AlGaO3 (space group R-3, no. 148), neutral aluminum-on-gallium antisite (AlGa), 40-atom supercell, referenced to the pure elements
functional: LDA
remark: doubtful: it includes the strain energy of another functional's geometry
formation energy E_f: -3.00 eV